Relaxed structures from a DFT study of these cases:
- an N vacancy with added Cl near the interface of Si2N2O on Si(001)
- an N vacancy near the interface of Si2N2O on Si(001)

They can include metastable forms and reference structures, such as a clean host or a free molecule. Learned potentials proposed many of the starting structures, and made any amorphous part.

A periodic cell (ClH8N49O25Si161), relaxed in HSE06:
244
Lattice="11.5491 0 0 0 11.5491 0 -0.0578 0.2343 28.0609" pbc="T T T"
O 7.345 7.494 0.1
N 11.326 0.225 0.173
N 3.51 3.323 0.383
Si 9.504 3.906 0.746
Si 6.547 11.496 0.684
Si 1.379 0.329 0.9
Si 5.107 3.695 0.946
Si 5.886 7.64 0.867
Si 1.363 7.769 0.92
Si 9.704 0.099 0.987
Si 10.478 7.803 1.011
Si 2.089 4.014 1.164
Si 1.894 9.808 2.043
Si 5.824 1.808 2.126
Si 9.627 5.866 2.096
Si 5.963 9.652 2.099
Si 5.587 5.715 2.191
Si 9.532 2.055 2.263
Si 9.757 9.676 2.255
Si 1.676 2.076 2.422
Si 1.928 5.98 2.371
Si 7.645 5.812 3.45
Si 3.897 9.76 3.372
Si 3.812 1.909 3.489
Si 7.633 1.985 3.605
Si 11.48 5.769 3.6
Si 7.786 9.616 3.568
Si 0.094 9.746 3.614
Si 3.83 5.929 3.694
Si 11.365 2.037 3.751
Si 3.837 3.877 4.865
Si 7.675 3.937 4.9
Si 7.684 7.702 4.908
Si -0.01 7.763 4.905
Si 3.865 7.901 4.905
Si 3.83 11.587 4.885
Si 7.702 11.572 4.912
Si 11.517 0.068 5.012
Si 11.481 3.944 5.051
Si 5.745 3.932 6.246
Si 1.929 0.063 6.293
Si 1.934 3.889 6.268
Si 9.546 3.933 6.336
Si 9.613 7.747 6.278
Si 1.926 7.784 6.26
Si 5.765 7.801 6.283
Si 5.758 11.598 6.25
Si 9.584 11.583 6.329
Si 1.925 1.989 7.643
Si 5.763 1.997 7.596
Si 1.943 5.828 7.599
Si 5.731 5.846 7.618
Si 1.9 9.689 7.648
Si 9.586 1.983 7.651
Si 9.596 5.847 7.672
Si 5.76 9.711 7.654
Si 9.585 9.661 7.672
Si -0.017 1.99 8.983
Si 3.851 2.011 8.98
Si 7.661 1.984 8.991
Si 0.017 5.801 8.968
Si 3.824 5.816 9
Si 7.653 5.851 8.989
Si -0.015 9.679 9.013
Si 3.828 9.704 9.011
Si 7.663 9.698 9.029
Si 7.673 3.913 10.333
Si 0.011 7.713 10.32
Si 3.826 7.747 10.327
Si 3.835 0.113 10.351
Si -0.001 3.895 10.371
Si 3.821 3.899 10.39
Si 7.647 7.759 10.356
Si -0.016 11.63 10.35
Si 7.661 11.632 10.376
Si 9.62 7.722 11.636
Si 5.735 0.104 11.74
Si 1.913 0.16 11.711
Si 5.771 3.883 11.71
Si 9.593 3.892 11.697
Si 1.922 7.744 11.697
Si 5.72 7.727 11.705
Si 9.606 11.629 11.698
Si 1.896 3.876 11.787
Si 1.909 9.734 12.945
Si 9.57 5.831 13.029
Si 9.644 9.646 12.956
Si 5.676 9.674 13
Si 5.761 2.022 13.149
Si 9.63 1.986 13.086
Si 1.933 5.841 13.099
Si 5.77 5.786 13.064
Si 1.887 1.989 13.248
Si 7.668 9.55 14.194
Si 0.029 9.842 14.302
Si 7.675 5.765 14.447
Si 11.489 5.912 14.366
Si 3.743 9.714 14.373
Si 7.735 1.936 14.473
Si 3.887 5.709 14.465
Si 3.869 1.995 14.59
Si 11.448 2.017 14.601
Si 3.816 7.72 15.637
Si 11.463 7.945 15.602
Si 7.679 11.377 15.581
Si 7.58 7.748 15.705
Si -0.018 4.088 15.822
Si 7.794 3.874 15.874
Si 3.833 11.548 15.862
Si 11.469 11.56 15.919
Si 3.792 3.9 16.055
Si 1.815 7.381 16.833
Si 1.89 0.958 16.886
Si 9.529 8.221 16.896
Si 5.846 10.708 16.865
Si 5.636 8.171 17.052
Si 9.398 11.137 17.147
Si 5.876 3.646 17.218
Si 1.785 4.437 17.306
Si 9.713 4.404 17.277
Cl 2.137 9.456 17.827
O 9.302 0.999 18.022
N 1.668 6.127 18.027
N 9.109 9.594 18.032
N 6.074 2.187 18.275
H 10.014 3.36 18.275
Si 9.753 6.568 18.428
O 5.308 7.258 18.422
O 1.461 3.531 18.632
N 6.283 4.682 18.615
Si 6.154 0.488 18.719
N 1.901 0.766 18.663
N 8.261 7.162 19.079
Si 5.497 5.974 19.42
Si 8.854 1.464 19.494
Si 6.637 3.263 19.504
Si 8.296 8.861 19.454
Si 1.734 2.252 19.565
N 11.023 7.019 19.614
N 4.837 11.213 19.594
Si 3.302 0.379 19.688
Si 1.109 6.505 19.674
N 7.496 0.483 19.877
H 7.902 6.688 19.9
O 6.814 9.4 19.921
Si 1.64 9.458 19.872
N 8.238 3.021 19.97
N 4.11 5.146 20.031
O 0.058 9.617 19.994
N 3.388 2.061 20.072
N 2.108 7.895 20.364
O 10.128 1.204 20.465
N 2.514 10.672 20.645
Si 4.139 3.433 20.719
Si 10.819 8.351 20.707
Si 5.513 10.026 20.744
N 1.339 5.33 20.84
O 6.271 6.485 20.822
O 5.733 3.149 20.864
N 9.22 8.792 20.927
N 0.809 2.513 21.047
Si 3.003 5.49 21.272
N 4.732 8.601 21.442
Si 7.492 0.343 21.589
Si 10.824 2.096 21.633
Si 8.411 3.267 21.686
O 10.017 3.515 21.816
Si 3.098 8.132 21.84
Si 1.351 3.927 21.863
N 3.07 3.91 21.924
N 6.019 11.15 21.987
H 7.665 4.434 22.133
Si 5.915 7.451 22.106
O 11.498 8.172 22.173
Si 2.433 10.809 22.33
N 8.709 10.982 22.34
N 8.032 1.769 22.492
N 3.069 6.596 22.546
Si 8.685 9.299 22.474
N 7.173 8.477 22.74
O 3.622 11.73 22.8
O 1.079 11.457 22.862
N 2.574 9.269 22.991
Si 5.155 0.338 23.242
N 10.737 1.432 23.24
Si 9.128 0.72 23.416
N 5.17 2.049 23.401
H 6.042 2.555 23.44
N 0.813 4.29 23.492
N 5.388 6.39 23.473
H 6.798 8.803 23.629
Si 11.09 8.071 23.747
Si 0.804 1.114 23.91
O 7.95 6.059 23.871
N 9.736 9.135 23.906
N 2.192 2.154 23.982
Si 3.785 5.98 24.016
N 10.527 6.502 23.972
Si 3.869 2.612 24.32
N 3.505 4.326 24.478
Si 11.317 5.116 24.476
Si 6.533 5.981 24.625
Si 1.898 3.701 24.716
Si 2.179 9.356 24.654
Si 9.2 5.94 24.844
N 0.876 8.205 24.841
N 5.444 11.369 24.833
N 8.523 11.576 24.913
H 1.738 10.686 24.951
N 9.875 4.362 25.051
H 5.243 10.427 25.136
O 6.564 4.494 25.263
Si 9.211 10.045 25.277
N 3.208 6.803 25.422
O 0.57 0.728 25.467
O 3.445 9.312 25.737
O 6.436 7.142 25.767
N 0.679 5.537 25.915
Si 1.513 6.991 25.891
N 4.124 2.074 25.982
Si 5.427 0.988 26.084
O 8.094 9.195 26.107
N 6.869 1.968 26.155
N 9.794 1.743 26.334
O 8.898 6.683 26.256
O 10.42 10.498 26.273
Si 8.259 0.987 26.38
N 1.639 3.247 26.368
Si 9.765 3.435 26.475
Si 10.976 0.483 26.551
Si 6.886 3.63 26.624
Si 7.698 7.719 26.608
Si 3.543 7.967 26.66
Si 2.946 2.432 27.169
Si 0.801 4.419 27.293
N 8.377 3.88 27.395
N 1.983 7.695 27.398
O 5.453 11.675 27.472
O 5.789 4.225 27.606
N 10.793 3.977 27.722
O 4.708 8.037 27.737
H 10.019 8.168 27.658
O 2.406 1.012 27.802
N 8.144 0.293 28.011

A periodic cell (ClH8N49O25Si161, charge +1, net moment 1 μB), relaxed in HSE06:
244
Lattice="11.5491 0 0 0 11.5491 0 -0.0578 0.2343 28.0609" pbc="T T T"
O 7.348 7.489 0.1
N 11.324 0.228 0.178
N 3.507 3.323 0.384
Si 9.502 3.911 0.74
Si 6.547 11.496 0.688
Si 1.378 0.327 0.903
Si 5.104 3.695 0.945
Si 5.889 7.634 0.87
Si 1.357 7.763 0.918
Si 9.701 0.1 0.99
Si 10.473 7.803 1.009
Si 2.085 4.015 1.162
Si 1.892 9.803 2.041
Si 5.822 1.809 2.125
Si 9.623 5.867 2.095
Si 5.962 9.648 2.099
Si 5.587 5.712 2.193
Si 9.53 2.059 2.259
Si 9.755 9.675 2.255
Si 1.673 2.078 2.421
Si 1.923 5.979 2.372
Si 3.895 9.755 3.369
Si 3.809 1.91 3.487
Si 7.643 5.81 3.451
Si 7.631 1.987 3.602
Si 11.475 5.769 3.601
Si 7.784 9.614 3.567
Si 0.092 9.742 3.613
Si 11.361 2.037 3.749
Si 3.827 5.928 3.693
Si 3.833 3.877 4.863
Si 7.673 3.936 4.899
Si 7.681 7.701 4.907
Si 11.533 7.761 4.908
Si 3.863 7.899 4.907
Si 3.825 11.585 4.877
Si 7.699 11.573 4.906
Si 11.513 0.066 5.006
Si 11.477 3.943 5.05
Si 5.742 3.932 6.243
Si 5.753 11.598 6.24
Si 1.925 0.062 6.286
Si 1.93 3.889 6.265
Si 9.541 3.932 6.335
Si 9.605 7.745 6.282
Si 1.922 7.781 6.26
Si 5.764 7.799 6.285
Si 9.581 11.582 6.321
Si 1.921 1.986 7.636
Si 5.756 1.994 7.586
Si 9.583 1.98 7.644
Si 1.938 5.825 7.598
Si 5.732 5.842 7.62
Si 1.895 9.69 7.644
Si 5.757 9.715 7.648
Si 9.587 5.843 7.675
Si 9.577 9.665 7.67
Si 3.845 2.011 8.972
Si 7.655 1.977 8.977
Si 11.527 1.988 8.975
Si 0.009 5.799 8.965
Si 3.821 5.815 8.996
Si 7.649 5.842 9.002
Si 3.825 9.704 9.003
Si 7.654 9.706 9.029
Si 11.527 9.679 9.006
Si 3.835 0.115 10.342
Si 7.663 3.887 10.336
Si 0.001 7.715 10.312
Si 3.823 7.748 10.319
Si 11.526 11.631 10.342
Si 7.655 0.093 10.381
Si -0.011 3.891 10.365
Si 3.816 3.896 10.383
Si 7.64 7.766 10.35
Si 9.611 7.721 11.628
Si 5.725 0.107 11.745
Si 1.909 0.157 11.694
Si 5.758 3.87 11.713
Si 9.587 3.876 11.698
Si 1.916 7.741 11.681
Si 5.714 7.72 11.698
Si 9.606 11.628 11.701
Si 1.889 3.897 11.774
Si 1.912 9.735 12.926
Si 9.541 5.822 13.003
Si 9.635 9.645 12.956
Si 5.684 9.67 12.991
Si 9.619 1.973 13.11
Si 5.766 5.778 13.052
Si 1.919 5.853 13.099
Si 1.883 1.996 13.213
Si 5.752 2.017 13.175
Si 7.664 9.538 14.199
Si 11.454 5.942 14.328
Si 3.746 9.688 14.349
Si 0.035 9.816 14.284
Si 3.883 5.744 14.443
Si 7.664 5.763 14.438
Si 7.726 1.942 14.501
Si 3.831 2.035 14.595
Si 11.471 2.054 14.594
Si 11.441 7.942 15.607
Si 7.653 11.37 15.579
Si 3.819 7.728 15.652
Si 7.577 7.738 15.71
Si 11.503 4.144 15.801
Si 3.885 11.542 15.815
Si 7.791 3.888 15.884
Si 11.38 11.554 15.884
Si 3.802 3.967 16.053
Si 1.786 7.03 16.583
Si 9.518 8.214 16.901
Si 5.851 10.69 16.905
Si 5.638 8.158 17.054
Si 1.864 11.669 17.073
Si 5.879 3.654 17.224
Si 9.342 11.125 17.174
Si 9.705 4.41 17.287
Si 1.756 4.473 17.28
Cl 2.225 9.507 17.863
O 9.29 0.996 18.023
N 9.093 9.589 18.041
N 1.649 6.078 18.05
N 6.076 2.189 18.272
H 10.027 3.35 18.261
Si 9.757 6.571 18.442
O 5.312 7.259 18.426
O 1.414 3.423 18.496
N 6.285 4.684 18.619
Si 6.156 0.499 18.742
N 1.929 0.734 18.651
N 8.262 7.157 19.091
Si 5.499 5.976 19.427
Si 8.852 1.469 19.501
Si 1.718 2.243 19.523
Si 6.639 3.264 19.507
Si 8.294 8.851 19.472
N 11.026 7.024 19.62
N 4.849 11.219 19.624
Si 3.329 0.382 19.745
Si 1.111 6.508 19.669
N 7.498 0.486 19.885
H 7.907 6.679 19.912
O 6.815 9.402 19.926
Si 1.644 9.474 19.901
N 3.373 2.076 20.023
N 8.241 3.025 19.97
N 4.112 5.145 20.028
O 0.06 9.623 19.974
N 2.115 7.908 20.357
O 10.135 1.198 20.454
Si 4.136 3.438 20.706
Si 10.824 8.358 20.709
N 2.501 10.697 20.671
N 1.346 5.314 20.819
O 6.272 6.486 20.825
Si 5.529 10.022 20.773
O 5.723 3.131 20.855
N 9.226 8.795 20.933
N 0.811 2.502 21.01
Si 3.002 5.483 21.271
N 4.738 8.6 21.448
Si 7.501 0.346 21.601
Si 10.83 2.09 21.626
Si 8.421 3.272 21.689
O 10.03 3.514 21.8
Si 1.353 3.913 21.85
Si 3.105 8.132 21.848
N 3.071 3.898 21.915
N 6.032 11.152 22.004
H 7.674 4.44 22.131
Si 5.92 7.448 22.116
O -0.037 8.194 22.172
N 8.723 10.986 22.34
Si 2.438 10.814 22.362
N 8.044 1.774 22.492
N 3.066 6.591 22.541
Si 8.692 9.303 22.484
N 7.175 8.484 22.739
O 3.634 0.2 22.781
O 1.081 11.453 22.884
N 2.591 9.27 23.004
N 10.746 1.437 23.235
Si 5.162 0.347 23.255
Si 9.138 0.722 23.423
N 5.175 2.058 23.409
H 6.047 2.562 23.475
N 0.808 4.276 23.472
N 5.389 6.391 23.473
H 6.801 8.808 23.63
Si 11.095 8.074 23.748
Si 0.808 1.12 23.922
O 7.948 6.061 23.867
N 9.74 9.136 23.91
N 2.192 2.159 23.98
Si 3.786 5.981 24.018
N 10.53 6.503 23.955
Si 3.867 2.617 24.328
N 3.499 4.33 24.473
Si 11.314 5.11 24.453
Si 6.535 5.98 24.627
Si 1.891 3.709 24.718
Si 2.183 9.353 24.67
Si 9.203 5.945 24.836
N 0.877 8.204 24.842
N 5.436 11.37 24.841
N 8.525 11.579 24.912
N 9.874 4.364 25.038
H 1.745 10.687 24.958
H 5.237 10.427 25.145
O 6.56 4.491 25.259
Si 9.212 10.047 25.283
N 3.211 6.81 25.416
O 0.57 0.729 25.473
O 6.439 7.142 25.767
O 3.443 9.313 25.756
N 0.698 5.517 25.883
Si 1.516 6.982 25.884
N 4.123 2.077 25.986
Si 5.424 0.99 26.093
O 8.092 9.198 26.107
N 6.867 1.968 26.155
O 8.906 6.69 26.246
N 9.793 1.747 26.332
O 10.42 10.501 26.277
Si 8.259 0.99 26.383
N 1.638 3.238 26.368
Si 9.763 3.441 26.467
Si 10.974 0.487 26.557
Si 6.883 3.631 26.623
Si 7.701 7.72 26.608
Si 3.542 7.96 26.668
Si 2.943 2.428 27.173
Si 0.803 4.416 27.286
N 8.376 3.887 27.387
N 1.979 7.677 27.397
O 5.45 11.677 27.479
O 5.786 4.226 27.605
N 10.79 3.99 27.711
O 4.707 8.024 27.743
H 10.015 8.169 27.657
O 2.406 1.008 27.805
N 8.143 0.294 28.012
